r²SCAN gives the point defect Ru_Zn in ordered ZnSe₀.₂₅S₀.₇₅ (P4̄3m, cubic) (alloy with an ordered atomic arrangement) a d_min(Ru–S), q = +2 of 2.26 Å, an off-centre displacement of the Ru atom at charge +2 of 0.02 Å, a d_min(Ru–S), q = +1 of 2.30 Å, an off-centre displacement of the Ru atom at charge +1 of 0.14 Å, a d_min(Ru–S), q = -1 of 2.41 Å and an off-centre displacement of the Ru atom at charge -1 of 0.08 Å.